First-principles data

near-interfacial V_O defect with one F atom added, a-SiO₂ on a-InGaZnO₄, model #2, 2.3 Å into the amorphous InGaZnO4 from interface 1
functional: HISS
remark: one site in one model; shallow levels aren't counted
stable charge across the gap of amorphous InGaZnO4: 1 e